| formula | symmetry | case | functional | result |
|---|---|---|---|---|
| BeLa3PS4 | P-43m | (001) biaxial strain, ε = -2% | PET-OMAD-S (machine-learned potential) | energy difference ΔE with respect to the unstrained lattice 5.375 meV atom⁻¹; average in-plane stress (σxx + σyy)/2 (tensile > 0) -1.777 GPa |
| ZrSi3O8 | P3m1 | - | DFT-PBE | mass per unit volume 2.078 g/cc; mean NN distance 1.648 Å; cell parameter a 5.469 Å; length of lattice vector c 9.364 Å; Zr-site bond length averaged over the 4 nearest neighbours 1.929 Å |
| Al3PAs2 | P3m1 | - | mBJ | CBM effective mass 0.36 m0 |
| Cs2PbMgBr6 | P4/mmm | - | DFT-PBEsol | volume 36 A^3/atom |
| SnSSe | P3m1 | +2.4% biaxial strain in the (0001) plane | rev-vdW-DF2 | calculated lowest direct band-gap energy E_dir 0.383 eV |
| AlBP2 | C2/m | - | rev-vdW-DF2 | density of states N(E) averaged over approximately EF ± 0.2 eV 0.049 states/eV per atom |
| HfGe2SiO8 | Pmmm | - | DFT-r2SCAN | calculated band gap 2.2 eV |
| TiOS | F-43m | - | DFT-PBE | E_form -1.4 eV/atom |